Simulation summary

| Crystal | System | Method | Remark | Log10 of the uptake rate on Mo(110) over that on Si3N4 (150 °C) | Log10 of the uptake rate on Mo(110) over that on Si3N4 (250 °C) | Log10 of the uptake rate on Mo(110) over that on Si3N4 (350 °C) |
|---|---|---|---|---|---|---|
| uncovered Mo(110) vs. NH₂/NH-terminated amorphous Si₃N₄ (4.3 and 4.3 per nm² respectively) | initial uptake of bis(ethylbenzene)molybdenum after the inhibitor aniline (100 Pa; a layer with a one-molecule gap in each cell wherever it stays), p_precursor = 10 Pa | transition-state theory on optB88-vdW//r2SCAN+rVV10 (no better than guessing on published processes) | r2SCAN+rVV10 missed its lab check on sticking probabilities; first steps on ideal surfaces, not a film's selectivity; one patch of a glass that a learned potential made; the slab has a lower form; this approach missed its lab check on selectivity; uptake on Mo(110) may be too high; uptake on Si3N4 is rough | 14.7 | 13.2 | 12.2 |